Computed values

PET-OMAD-S+D3(BJ) (machine-learned potential) gives Ag4Br3Cl [Pm-3m] an energy of mixing from AgCl and AgBr in the Fm-3m structure of 4.421 meV/atom. GFN1-xTB (tight binding) gives Ag4BrCl3 [Pm-3m] an energy of mixing from AgCl and AgBr in the Fm-3m structure of -0.199 meV/atom.